Formula & Case & Functional & Remark & ΔH(298 K) relative to separated reactants [kJ/mol] \\
\hline
the reactant complex of the gas-phase protolysis TaH(NH2)2Cp2 + NH3 → Ta(NH2)3Cp2 + H2 & singlet & ωB97M-V//ωB97X-D3(BJ) & not checked against measurements & -14.6 \\
the product complex of the gas-phase abstraction Ta(CH3O)5 + OH → Ta(CH3O)4(HCHO) + H2O & doublet & PBE0-D3(BJ)//ωB97X-D3(BJ) & not checked against measurements & -150.8 \\
product-side complex on the gas-phase ligand-exchange pathway from Ta(CH$_{3}$)F$_{4}$ + Al(CH$_{3}$)$_{3}$ to Ta(CH$_{3}$)$_{2}$F$_{3}$ + Al(CH$_{3}$)$_{2}$F & calculated as a singlet & r²SCAN-D4//ωB97X-D3(BJ) & not checked against measurements & -121.5 \\
the reactant complex of the gas-phase protolysis Nb(OH)2Cl3 + H2O → Nb(OH)3Cl2 + HCl & singlet & ωB97M-V//ωB97X-D3(BJ) & not checked against measurements & -68.3 \\
reactant complex (RC) for the ligand-exchange reaction Ti(CH$_{3}$)Cl$_{3}$ + SiH$_{3}$N(CH$_{3}$)$_{2}$ → Ti(N(CH$_{3}$)$_{2}$)(CH$_{3}$)Cl$_{2}$ + SiH$_{3}$Cl in the gas phase & calculated as a singlet & PW6B95-D3(BJ)//ωB97X-D3(BJ) & not checked against measurements & -41.7 \\
post-reaction complex of the abstraction Ga(C$_{2}$H$_{5}$)$_{3}$ + NH$_{2}$ → Ga(CH$_{3}$CH)(C$_{2}$H$_{5}$)$_{2}$ + NH$_{3}$ in the gas phase & total electron spin 1/2 & PW6B95-D3(BJ)//ωB97X-D3(BJ) & not checked against measurements & -113.5 \\
intermediate of the gas-phase ligand exchange Rh(C2H4)2(acac) + SiH3N(CH3)2 → Rh(N(CH3)2)(C2H4)2 + SiH3OC(CH3)(CHC(CH3)(O)) & singlet, with both the old and the new bonds; acac: acetylacetonate & ωB97M-V//ωB97X-D3(BJ) & not checked against measurements & 27.6 \\
the reactant complex of the gas-phase protolysis MoH2(EtCp)2 + HCl → MoH2(EtCp)Cl + EtCpH & singlet; EtCpH: 1-ethylcyclopentadiene & PBE0-D3(BJ)//ωB97X-D3(BJ) & not checked against measurements & -40.9 \\